Computed values

MnNi₅P (manganese nickel phosphide) (space group P4/mmm, tetragonal) was studied in PBEsol, where its lattice parameter a equals 3.551 Å, its unit-cell parameter c equals 6.174 Å, its density ρ equals 8.092 g/cm3 and its mean NN distance equals 2.293 Å.
Within PET-OMat-S (machine-learned potential), Li₃Ti₃Ir₃Sn₂Si (space group Imm2, orthorhombic) is found to have a bulk modulus of 145 GPa.
Ba2CaSnSe2S2 (space group P2/m) was studied in r²SCAN (remark: doubtful), where its harmonic mean of the directional hole effective masses equals 0.578 m₀.
Within HISS, intermetallic TiZrIn (space group I4mm, tetragonal) is found to have a density of states N(E) averaged over approximately E_F ± 0.2 eV of 0.421 states/eV per atom and an average v_F of 4.979 10⁵ m/s.
HfGeO4 (space group Cmmm) (+2% biaxial strain in the (001) plane) was studied in PBEsol, where its frequency of the lowest Γ-point optical mode (negative values denote imaginary frequencies) equals 142.8 cm^-1.
Within LDA, intermetallic Mo₂IrRh (space group P4/mmm, tetragonal) is found to have a density of states N(E) averaged over approximately E_F ± 0.2 eV of 0.544 states/eV per atom and an average v_F of 6.709 10⁵ m/s.
Cd₃AsBr₂Cl (space group Pm, monoclinic) (on the lattice of Cd3SbBr2Cl) was studied in PET-OMAD-S (machine-learned potential) (remark: without LO-TO splitting), where its highest Γ-point phonon frequency equals 242 cm^-1.
Within PET-OMat-S (machine-learned potential), Ca₄MgTe₅ (calcium magnesium telluride) (space group Immm, orthorhombic) (+2% biaxial strain in the (001) plane) is found to have a total energy per atom referenced to zero strain of 5.738 meV atom⁻¹ and an average of the two in-plane principal stresses (tension taken as positive) of 1.419 GPa.
intermetallic Ca₂Zn₂Al (space group Immm, orthorhombic) was studied in r²SCAN, where its cell volume per atom equals 22.8 Å^3/atom.
Au₂In₂Se₃S (space group Pm, monoclinic) was studied in rVV10, where its bulk modulus equals 25 GPa.
BaIBr (space group Pnma, orthorhombic) was studied in PET-OMat-S (machine-learned potential), where its cell volume per atom equals 38.9 Å^3/atom.
LaCuSi (lanthanum copper silicide) (space group P6₃/mmc, hexagonal) (-4.5% uniaxial strain along [11-20]) was studied in r²SCAN (remark: without LO-TO splitting), where its highest Γ-point phonon frequency equals 308 cm^-1.